DFT results

Calculations on In2GaAlO6 in R3 with r²SCANh (remark: doubtful: it includes the strain energy of another functional's geometry) yield a ΔE_mix vs. R3 In3AlO6 and R3 Ga3AlO6 of 8.537 meV/atom.